DFT results

delta-calcium tellurite; r²SCAN+rVV10 shifted to the HSE06 gap; direct-transition absorption onset at α = 1 × 10⁴ cm⁻¹: 5.02 eV; calculated absorption edge offset above E_g: 0.22 eV; direct-transition absorption onset at α = 10 × 10⁴ cm⁻¹: 5.34 eV; direct absorption coefficient at 589 nm: 0.00 per μm; ideal solar cell efficiency η (thickness L = 0.5 μm, direct absorption): 0.0 %
Y₅As₂O₁₀Cl in C2/m; r²SCAN shifted to the HSE06 gap; direct-transition absorption onset at α = 1 × 10⁴ cm⁻¹: 4.48 eV; calculated absorption edge offset above E_g: 0.15 eV; direct-transition absorption onset at α = 10 × 10⁴ cm⁻¹: 4.55 eV; direct absorption coefficient at 589 nm: 0.00 per μm; ideal solar cell efficiency η (thickness L = 0.5 μm, direct absorption): 0.0 %
Cs₂Ag₂PbF₆ in C2/m; r²SCAN shifted to the HSE06 gap; direct-transition absorption onset at α = 1 × 10⁴ cm⁻¹: 4.42 eV; calculated absorption edge offset above E_g: 0.14 eV; direct-transition absorption onset at α = 10 × 10⁴ cm⁻¹: 4.55 eV; direct absorption coefficient at 589 nm: 0.00 per μm; ideal solar cell efficiency η (thickness L = 0.5 μm, direct absorption): 0.0 %
Rb₂CuPdF₆ in I4/mmm; r²SCAN shifted to the HSE06 gap; direct-transition absorption onset at α = 1 × 10⁴ cm⁻¹: 3.48 eV; calculated absorption edge offset above E_g: 0.26 eV; direct-transition absorption onset at α = 10 × 10⁴ cm⁻¹: 3.58 eV; direct absorption coefficient at 589 nm: 0.00 per μm; ideal solar cell efficiency η (thickness L = 0.5 μm, direct absorption): 1.2 %
Na₃Gd₂(BO₃)₃ in Amm2; r²SCAN shifted to the HSE06 gap; direct-transition absorption onset at α = 1 × 10⁴ cm⁻¹: 5.82 eV; calculated absorption edge offset above E_g: 0.28 eV; direct-transition absorption onset at α = 10 × 10⁴ cm⁻¹: 6.66 eV; direct absorption coefficient at 589 nm: 0.00 per μm; ideal solar cell efficiency η (thickness L = 0.5 μm, direct absorption): 0.0 %
Sr₂HfO₄ in P4₂/ncm; r²SCAN shifted to the HSE06 gap; direct-transition absorption onset at α = 1 × 10⁴ cm⁻¹: 5.86 eV; calculated absorption edge offset above E_g: 0.45 eV; direct-transition absorption onset at α = 10 × 10⁴ cm⁻¹: 6.33 eV; direct absorption coefficient at 589 nm: 0.00 per μm; ideal solar cell efficiency η (thickness L = 0.5 μm, direct absorption): 0.0 %
KLi₂Br₃ in Immm; r²SCAN+rVV10 shifted to the HSE06 gap; direct-transition absorption onset at α = 1 × 10⁴ cm⁻¹: 5.65 eV; calculated absorption edge offset above E_g: 0.11 eV; direct-transition absorption onset at α = 10 × 10⁴ cm⁻¹: 6.55 eV; direct absorption coefficient at 589 nm: 0.00 per μm; ideal solar cell efficiency η (thickness L = 0.5 μm, direct absorption): 0.0 %
YO(NO3) in Aem2; r²SCAN+rVV10 shifted to the HSE06 gap; direct-transition absorption onset at α = 1 × 10⁴ cm⁻¹: 5.18 eV; calculated absorption edge offset above E_g: 0.53 eV; direct-transition absorption onset at α = 10 × 10⁴ cm⁻¹: 5.62 eV; direct absorption coefficient at 589 nm: 0.00 per μm; ideal solar cell efficiency η (thickness L = 0.5 μm, direct absorption): 0.0 %